TlPd2Tm5 (space group I4/mcm) by DFT (r2SCAN) (remark: 4f moments left out) -> net magnetic moment 0.00 μB per atom
La2C (space group R-3m) by DFT (r2SCAN) -> net magnetic moment 0.00 μB per atom
Al13Ti5Hf2 (space group Pmm2) by DFT (r2SCAN) (remark: the magnetic order is undecided) -> net magnetic moment 0.00 μB per atom
Co2Pr2Si2I (space group C2/c) by DFT (r2SCAN) (remark: 4f moments left out; the magnetic order is undecided) -> net magnetic moment 0.00 μB per atom